First-principles data

Q: What does HSE06 hybrid DFT give for C interstitial near the 4H-SiC(11-20)/nitrided SiO2 interface (position 0.9 Å into a-SiO2 from interface 2, 1 N nearest neighbours at charge +2, 1 H + 1 O + 2 Si nearest neighbours at charge -2) (remark: one site in one model; this method missed its lab check)?
A: The U_eff (q = +1) is 0.18 eV.

Task: estimate the r2SCAN meta-GGA result for an O atom (bonded to 2 Ga; to 3 Ga without the defect; 2.95 Å from the defect) at an O vacancy holding two H (charge +2; as one H on metal and a hydroxyl; the missing O was bonded to 3 Ga; nearest metals Ga at 1.7 Å, Ga at 2.1 Å, Ga at 2.9 Å, Ga at 3.3 Å and Ga at 3.4 Å) in Ga2O3 in the amorphous phase (remark: such values missed their lab check; a learned potential made the glass).
Answer: ¹⁷O quadrupolar coupling constant C_Q 5.53 MHz and EFG asymmetry parameter η 0.76

Q: What does r²SCAN molecular dynamics give for the recoil ejection of F from the surface of (101) face of low-cristobalite SiO2 carrying 4.9 F atoms per nm² (PKA: outermost F, F-Si bonds to the surface: 1, recoil energy 8.901 eV at polar angle 50° from the outward normal, random unblocked azimuth, 1.63 nm² cell, 0 K, single MD trajectory)?
A: The normal kinetic energy of the F atom at 10.42 fs is 1.66 eV, the normal kinetic energy of the F atom at 26.93 fs is 0.47 eV, the normal kinetic energy of the F atom at 54.54 fs is 0.31 eV, the normal kinetic energy of the F atom at 78.94 fs is 0.39 eV and the normal kinetic energy of the F atom at 106.19 fs is 0.37 eV.

Task: estimate the HSE06 hybrid DFT result for a Hg substitutional on Zr in monoclinic ZrO2 (P21/c, No. 14) (charge -1, spin 1/2, about C1 symmetry, nucleus: O with 3 Zr at 2.05 to 2.16 Å, 2.68 Å from the atom with the most spin) (remark: this charge is never the stable one).
Answer: ¹⁷O A-tensor eigenvalue of smallest magnitude 0.36 MHz, ¹⁷O A-tensor eigenvalue of intermediate magnitude 0.59 MHz, ¹⁷O HFC principal value Aii (greatest in magnitude) -12.4 MHz and core-polarization contribution to the ¹⁷O isotropic hyperfine coupling constant 3.59 MHz

Task: estimate the HSE06 hybrid DFT result for Ca on Hf's site next to Ti on Hf's site in monoclinic HfO2 (P21/c) (charge -1, spin 1/2, about C1 symmetry, nucleus: Ca with 7 O at 2.19 to 2.53 Å, part of the defect, 4.51 Å from the atom with the most spin) (remark: this charge is never the stable one; the isotropic part lacks core polarization).
Answer: a_iso for calcium-43 -3.68 MHz and anisotropic ⁴³Ca hyperfine constant b (A∥ = a + 2b) -0.88 MHz

Q: What does r2SCAN meta-GGA give for Mg on C's site in 3C-SiC (F-43m) (neutral, Mg relaxed off the site, like an interstitial beside a vacancy)?
A: The Mg displacement from the ideal lattice site is 1.35 Å.

Q: What does RPBE//rev-vdW-DF2 give for the reaction Al(C2H5)2F* → Al(C2H5)F* + C2H5* on Al-terminated Ni2Al3(10-11) (remark: this method puts whole depositions too far uphill)?
A: The reaction energy with each species adsorbed separately is -0.34 eV.

Q: What does r2SCAN meta-GGA give for a complex of a Ti substitutional on Si and a H interstitial in beta-Si3N4 (total magnetic moment 0 μB for q = -1 and 1 μB for q = -2) (remark: such values missed their lab check)?
A: The relaxation energy in charge state -1, from the equilibrium geometry of charge state -2 is 0.73 eV, the SHR in charge state -1, from the geometry of charge state -2 is 11, the effective phonon energy ħΩ in charge state -1, along the -1/-2 configuration coordinate is 54 meV, the relaxation energy in charge state -2, from the equilibrium geometry of charge state -1 is 0.72 eV, the SHR in charge state -2, from the geometry of charge state -1 is 11 and the effective phonon energy ħΩ in charge state -2, along the -1/-2 configuration coordinate is 52 meV.

Task: estimate the optB86b-vdW on r²SCAN geometries result for Ir dissolved in Hf (P63/mmc, No. 194) (remark: the same calculation in r2SCAN missed its lab check; this route is in doubt).
Answer: activation energy for interstitial diffusion at equilibrium, referenced to the most stable site 2.04 eV

Q: What does rev-vdW-DF2 give for the reaction 2/3 Rh(s) + Rh(hfac)(CO)2(g) → 5/3 RhF3(s) + 5 C(s) + 2 CO2(g) + HF(g) (hfac: hexafluoroacetylacetonate) (remark: this method missed its lab check, putting depositions too far uphill)?
A: The reaction energy without zero-point or thermal corrections is -2.34 eV, the Gibbs free energy change at 200 °C for gaseous reactants and products each at 1 bar is -3.23 eV, the Gibbs free energy change at 300 °C for gaseous reactants and products each at 1 bar is -3.40 eV and the Gibbs free energy change at 400 °C for gaseous reactants and products each at 1 bar is -3.56 eV.

Task: estimate the LAK on r²SCAN geometries result for a Ga atom (bonded to 4 O; 3.14 Å from the defect) at interstitial H (charge +1; as a hydroxyl; nearest metals Ga at 2.4 Å, Zn at 2.5 Å, Zn at 2.6 Å, Ga at 2.8 Å and Ga at 3.1 Å) in amorphous Ga-Zn-O with Ga:Zn = 2:1 (remark: such values missed their lab check; a learned potential made the glass).
Answer: ⁷¹Ga quadrupole coupling constant (C_Q) -22.7 MHz

Task: estimate the rev-vdW-DF2 result for WO2Cl2* dissociation into WOCl2* and O* on the Si-terminated (112) surface of tetragonal WSi2 with 5.6 preadsorbed I atoms per nm² (supercell area of 1.24 nm²) (remark: this method missed its lab check on clean surfaces' barriers; the surface itself rearranges; the layer rearranges into a lower form than its reference; an adsorbed state may be short-lived; counts from the reactant's rearranged layer; the top may be too high, as its layer is in a higher form than the reactant's; may include a further rebuilding of the surface).
Answer: transition-state energy relative to the adsorbed reactant 0.73 eV

Q: What does DD-PBE0 on HSE06 geometries give for Mg on B's site in h-BN (P63/mmc) (at the measured lattice, charge 0, spin 1/2, about C1 symmetry, nucleus: B with 3 N at 1.41 to 1.47 Å, 3.97 Å from the atom with the most spin)?
A: The ¹¹B isotropic HFCC is 3.32 MHz, the ¹¹B anisotropic hyperfine constant b (A∥ = a + 2b) is 2.50 MHz, the ¹¹B nuclear quadrupole coupling eQV_zz/h is 3.66 MHz and the N↑ − N↓ in the atom's Voronoi cell is 0.006 electrons.

Q: What does r²SCAN on HSE06 geometries give for a complex of an As substitutional on N and a Sc substitutional on Ga in wurtzite GaN (charge +2, spin 1, about Cs symmetry, nucleus: Ga with 3 N at 1.89 to 1.91 Å and 1 As at 2.41 Å, 2.41 Å from the atom with the most spin, mean of 2 alike)?
A: The ⁶⁹Ga quadrupole coupling constant is 46.7 MHz and the N↑ − N↓ in the atom's Voronoi cell is 0.055 electrons.

Task: estimate the HSE06 on r²SCAN geometries result for interstitial Ti in amorphous Si2N2O (EF at midgap) (remark: not checked against measurements; a learned potential made the glass; the guest binds to a flaw of the glass in some cells).
Answer: energetically favored charge state 1 e

Q: What does r2SCAN meta-GGA give for an O atom (bonded to 2 In and 2 Zn; 3.10 Å from the defect) at an O vacancy (charge 0; the missing O was bonded to 1 Ga and 2 Zn; nearest metals Ga at 1.5 Å, Zn at 1.7 Å, Zn at 2.2 Å, Zn at 3.1 Å and Zn at 3.2 Å) in amorphous In-Ga-Zn oxide (In:Ga:Zn = 1:1:4) (remark: such values missed their lab check; a learned potential made the glass)?
A: The ¹⁷O quadrupolar coupling constant C_Q is 1.83 MHz and the EFG asymmetry parameter η is 0.52.